DFT results

At the HSE06 (relaxed in HSE06) level, substitutional N at the O site in low-density amorphous InGaZnO4 (ρ = 5.24 g/cm³) (at an O site originally bonded to Zn at 1.99 Å, Zn at 2.00 Å, In at 2.05 Å, In at 2.16 Å) (remark: a learned potential made the glass; not checked against measurements, and a related check on crystals missed; one site in one model) shows a reaction energy of filling the O vacancy (negative if favourable) (from ½N2, charge 0 when empty and -1 when filled, Fermi level at the conduction band minimum) of 0.53 eV and a reaction energy of filling the O vacancy (negative if favourable) (from ½N2, charge +2 when empty and -1 when filled, Fermi level at the conduction band minimum) of -0.01 eV.